{"formula": "lithium peroxide (0001) with a cuprous oxide (111) overlayer", "xc": "r2SCAN+rVV10", "work of separation (WoS) [J/m²]": 1.21, "minimum atom–atom distance between film and substrate [Å]": 1.75, "interface dipole [eV]": 1.81}
{"formula": "InGaO3(0001) with a platinum diselenide (0001) overlayer", "xc": "r2SCAN+rVV10", "minimum atom–atom distance between film and substrate [Å]": 3.03, "interface dipole [eV]": -0.31}
{"formula": "Cu2CdSnTe4(001) with a HgCdTe2(001) [zincblende (100)] overlayer", "xc": "r2SCAN+rVV10", "work of separation (WoS) [J/m²]": 0.60, "minimum atom–atom distance between film and substrate [Å]": 2.55, "interface dipole [eV]": 0.24}
{"formula": "I-4 Ni3P(110) on Pbca PdSe2(001)", "xc": "r2SCAN+rVV10", "remark": "this method failed a lab check: work of separation", "work of separation (WoS) [J/m²]": 1.19}
{"formula": "InGaN2(100) [wurtzite (11-20)] with a SrMg(110) overlayer", "xc": "r2SCAN+rVV10", "minimum atom–atom distance between film and substrate [Å]": 2.06, "interface dipole [eV]": -1.27}
{"formula": "interface between Nb3Au2 and Cd2SeTe(001)", "xc": "r2SCAN with HSE06 band edges", "remark": "this method failed its lab check", "barrier height Φ_Bn [eV]": 0.04, "barrier height Φ_Bp [eV]": 1.05}
{"formula": "interface between V3B2 and aluminum nitride (000-1)", "xc": "r2SCAN", "energy per unit interface area [J/m²]": 2.98}
{"formula": "gallium nitride channel with a Ta0.9Al0.1O2.06N0.23 dielectric", "xc": "r2SCAN", "remark": "a learned potential made the glass", "gate dielectric density [g/cm³]": 6.798, "electronic dielectric constant of the gate insulator": 4.043}
{"formula": "lutetium orthovanadate (100) with a Ti5Si4(100) overlayer", "xc": "r2SCAN+rVV10", "remark": "this method failed a lab check: work of separation", "work of separation (WoS) [J/m²]": 1.70}
{"formula": "silicon carbide (110) [F-43m] on boron phosphide (110)", "xc": "r2SCAN+rVV10 with HSE06 band edges", "valence-band offset (film minus the substrate) [eV]": -1.66}
{"formula": "substitutional Ge on the Si site at the Y3Si5(0001)/Si(111) interface", "case": "at a coverage of 1.3 × 10¹⁴ atoms cm⁻²", "xc": "HSE06", "remark": "an idealized interface; the same calculation in r2SCAN failed its lab check", "impurity energy at the interface relative to the Si interior [eV]": -0.14, "interfacial segregation energy relative to bulk Y3Si5 [eV]": 0.01, "partition energy in Y3Si5 relative to Si [eV]": -0.15, "Schottky barrier height change for electrons relative to the clean interface [eV]": -0.01}
{"formula": "silver aluminum sulfide (101) on magnesium silicon arsenide (101), lattice match 2", "xc": "r2SCAN+rVV10 with HSE06 band edges", "remark": "this method missed its lab check", "valence-band offset (film minus the substrate) [eV]": -0.64, "conduction-band offset (film minus the substrate) [eV]": 0.80}
{"formula": "PtSi on Si(001), with segregated Li", "xc": "r2SCAN with HSE06 band edges", "remark": "this method failed its lab check", "barrier height Φ_Bn [eV]": 0.75, "barrier height Φ_Bp [eV]": 0.37}
{"formula": "P-1 CaGe2O5(010) on P21 Te2O5(001)", "xc": "r2SCAN+rVV10", "work of separation (WoS) [J/m²]": 1.00, "minimum atom–atom distance between film and substrate [Å]": 1.99, "interface dipole [eV]": -0.34}
{"formula": "praseodymium scandate (101) on calcium sulfide (100)", "xc": "r2SCAN+rVV10 with HSE06 band edges", "remark": "4f levels left out", "valence-band offset (film minus the substrate) [eV]": -1.97, "conduction-band offset (film minus the substrate) [eV]": 0.70}
{"formula": "Li2CeN2(0001) on rhombohedral indium monoselenide (0001)", "xc": "r2SCAN+rVV10 with HSE06 band edges", "valence-band offset (film minus the substrate) [eV]": 0.90, "conduction-band offset (film minus the substrate) [eV]": 2.45}
{"formula": "zinc tin arsenide (110) on copper(I) bromide (110)", "xc": "r2SCAN+rVV10 with HSE06 band edges", "remark": "not checked against measurements", "valence-band offset (film minus the substrate) [eV]": 0.67, "conduction-band offset (film minus the substrate) [eV]": -0.87}
{"formula": "GaAs0.625P0.25Sb0.125/In0.3125Al0.6875P0.875Sb0.125, (001) orientation, at the in-plane lattice constant of GaAs", "xc": "HSE06 with spin–orbit coupling", "conduction-band offset (second layer minus the first layer) [eV]": -0.049, "valence-band offset (first layer minus the second layer) [eV]": 0.491, "computed bandgap of the first layer [eV]": 1.327, "computed bandgap of the second layer [eV]": 1.769}
{"formula": "F-43m AlP(110) on F-43m ZnSe(110)", "xc": "r2SCAN+rVV10", "interfacial separation energy per unit area [J/m²]": 1.67, "d_min across the interface [Å]": 2.33, "interface dipole [eV]": 0.10}
{"formula": "film of NbIr(101) on c-BN(110)", "xc": "r2SCAN+rVV10 with HSE06 band edges", "remark": "this method failed a lab check: a barrier's change between two metals on one substrate", "barrier height Φ_Bn [eV]": 3.03, "barrier height Φ_Bp [eV]": 2.76}
{"formula": "Ba2OTe(001) with a hafnium dodecaboride (100) overlayer", "xc": "r2SCAN+rVV10", "remark": "this method failed a lab check: work of separation", "work of separation (WoS) [J/m²]": 1.18}
{"formula": "InGaAs2(112) [zincblende (110)] on silver indium sulfide (110), lattice match 2", "xc": "r2SCAN+rVV10 with HSE06 band edges", "remark": "not checked against measurements", "valence-band offset (film minus the substrate) [eV]": 0.97, "conduction-band offset (film minus the substrate) [eV]": 0.07}
{"formula": "zinc metasilicate (110) with a Hf3Si2(100) overlayer", "xc": "r2SCAN+rVV10", "minimum atom–atom distance between film and substrate [Å]": 1.99, "interface dipole [eV]": -1.57}
{"formula": "MgO2H2(0001) with a molybdenum monocarbide (10-11) overlayer", "xc": "r2SCAN+rVV10", "remark": "this method failed a lab check: work of separation", "work of separation (WoS) [J/m²]": 0.73}
{"formula": "RbErO2(0001) on lanthanum yttrium oxide (110)", "xc": "r2SCAN+rVV10 with HSE06 band edges", "remark": "4f levels left out", "valence-band offset (film minus the substrate) [eV]": 1.90, "conduction-band offset (film minus the substrate) [eV]": 0.63}
{"formula": "interface between vanadium diboride and zinc telluride (001)", "xc": "r2SCAN with HSE06 band edges", "remark": "this method failed its lab check", "barrier height Φ_Bn [eV]": 1.51, "barrier height Φ_Bp [eV]": 0.45}
{"formula": "interface between niobium dihydride and In2AsP(110)", "xc": "r2SCAN", "energy per unit interface area [J/m²]": 0.98}
{"formula": "K on ZnSe(110)", "xc": "r2SCAN", "energy per unit interface area [J/m²]": -1.83}
{"formula": "β-Ga2O3/β-Al0.75In0.5Ga0.75O3, (001) orientation, at the in-plane lattice constant of β-Ga2O3", "xc": "a dielectric-dependent hybrid with spin–orbit coupling", "conduction-band offset (second layer minus the first layer) [eV]": 0.061, "computed bandgap of the first layer [eV]": 5.041, "computed bandgap of the second layer [eV]": 4.990}
{"formula": "TiAl(101) on BiOCl(001) (matlockite structure)", "xc": "r2SCAN+rVV10", "remark": "this method failed its lab check", "interfacial cleavage energy [J/m²]": 0.44, "work of adhesion W_ad (at most 2γ_metal) [J/m²]": 0.44, "wetting angle θ [deg]": 142}
{"formula": "In0.375Ga0.625As0.8125P0.1875/indium phosphide, (001) orientation, at the in-plane lattice constant of InP", "xc": "HSE06 with spin–orbit coupling", "conduction-band offset (second layer minus the first layer) [eV]": 0.209, "valence-band offset (first layer minus the second layer) [eV]": 0.444, "computed bandgap of the first layer [eV]": 0.731, "computed bandgap of the second layer [eV]": 1.384}
{"formula": "film of ErMg(110) on aluminum antimonide (110)", "xc": "r2SCAN+rVV10 with HSE06 band edges", "remark": "this method failed a lab check: a barrier's change between two metals on one substrate; 4f levels left out", "barrier height Φ_Bn [eV]": 0.81, "barrier height Φ_Bp [eV]": 0.75}